First-principles data

crystal & symmetry & system & method & remark & result & experiment \\
\hline
Ac2SiI2 & P-3m1 & on the lattice of Ac2SiBr2 & LDA (VWN) & doubtful: the gap is so narrow that the bands may be crossed or inverted & calculated E_g^dir 0.135 eV & - \\
GaIn4AsSb4 & Imm2 & - & SOGGA & - & formation energy from the elements -0.04 eV/atom & - \\
TaHfSeTe3 & Pm & -1% biaxial strain parallel to (001) & N12 & - & calculated band gap 0.00 eV & - \\
MoZrSi & Pnma & +0.75% biaxial strain parallel to (001) & DFT (PBEsol) & - & near-Fermi-level density of states (DOS, window half-width ≈ 0.4 eV) 0.476 states/eV per atom; E_strain 2.021 meV per atom; half-trace of the in-plane stress tensor (compression negative) 2.743 GPa & - \\
Hf3Pt2S7Se3 & P3m1 & - & rev-vdW-DF2 & - & cell volume per atom 21.7 A^3/atom & - \\
SnPd5 & Pmmn & - & HSE06 hybrid DFT & - & cell volume per atom 15.6 A^3/atom & - \\
MgBaC2N4 & R-3m & - & r2SCAN meta-GGA & - & cell volume per atom 15.2 A^3/atom & - \\
Sr2CdO3 & C2/c & - & MACE-MPA-0 (machine-learned potential) & - & modulus of rigidity (Hill average) 53.05 GPa; polycrystalline Young's modulus (Hill) 133.3 GPa; highest Γ-point phonon frequency of the simulation cell 423.5 cm⁻¹; E − E(Immm ordering) 0.485 meV per atom; Poisson's ratio from the Hill-averaged bulk and shear moduli 0.257; aggregate compressional wave velocity V_P 5.305 km s⁻¹ & - \\
Al4Pd5Y & P4/mmm & under uniaxial strain of +1.5% in the [100] direction, other dimensions fixed & HISS & doubtful & near-Fermi-level density of states (DOS, window half-width ≈ 0.2 eV) 0.304 states/eV per atom & - \\
Co3NiPt2 & C2/m & - & r2SCAN+rVV10 & - & cell volume per atom 12.4 A^3/atom & - \\
GaZnV & P63/mmc & P = 1.5 GPa & PBEsol+SOC & - & near-Fermi-level density of states (DOS, window half-width ≈ 0.2 eV) 0.619 states/eV per atom; maximum site-projected spin moment 0.929 μ_B; maximum magnitude of the site-projected orbital moment 0.013 μ_B & - \\
Ni4PdMn & F-43m & tetrahedral spin order & HSE06 hybrid DFT & - & magnetic moment per atom 0.00 μB/atom & - \\
AlFe7 & I4/mmm & +1.2% biaxial strain parallel to (001) & HSE06 hybrid DFT & - & near-Fermi-level density of states (DOS, window half-width ≈ 0.2 eV) 0.423 states/eV per atom; spin polarization near the Fermi level -43.69 %; maximum site-projected spin moment 2.876 μ_B & - \\
Rh3Pd5 & I-4m2 & - & PET-OMAD-S (machine-learned potential) & - & formation energy from the elements 0.09 eV/atom & - \\
Cu9PtAg2Ni3 & Cm & - & PET-OMat-S (machine-learned potential) & - & modulus of rigidity (Hill average) 53.12 GPa; polycrystalline Young's modulus (Hill) 142.3 GPa; Poisson's ratio from the Hill-averaged bulk and shear moduli 0.340; aggregate compressional wave velocity V_P 4.672 km s⁻¹; polycrystalline transverse sound velocity 2.301 km s⁻¹; θ_D^el 328.9 K & - \\
Co2Al3Mo3 & Pmm2 & - & MACE-MPA-0 (machine-learned potential) & without LO-TO splitting & ω_max(Γ) 285 cm⁻¹ & - \\
ScNaTe2 & R-3m & - & RPA@r2SCAN & doubtful: it includes the strain energy of another functional's geometry & formation energy from the elements -1.41 eV/atom & - \\
Cd3Pb2Se3Te2 & R3m & - & WC & doubtful: it includes the strain energy of another functional's geometry & formation energy from the elements -0.32 eV/atom & - \\
BaHfAs2O8 & P-3m1 & - & DFT-LDA & doubtful: it includes the strain energy of another functional's geometry & formation energy from the elements -2.42 eV/atom & - \\
SnAl2MgO6 & P-3m1 & - & GW (G0W0@HSE06) & - & calculated band gap 3.05 eV & - \\
Cu2Mg3O5 & Immm & - & DFT (PBEsol) & - & cell volume per atom 10.0 A^3/atom & - \\
Sn2ZnIn2Mg & Ibam & - & PET-OMat-S (machine-learned potential) & - & bulk modulus B 39 GPa & - \\
Be4CsAs3 & P4/mmm & under uniaxial strain of +3% in the [001] direction & PBEsol+D3 & doubtful: the gap is so narrow that the bands may be inverted & conduction-band effective mass 0.36 m_0 & - \\
NaSbSe2 & C2/c & - & HSE06 hybrid DFT & - & calculated E_g^dir 1.282 eV & NaSbSe2 (Fm-3m): band gap = 1.3 eV (298 K, approximate) \\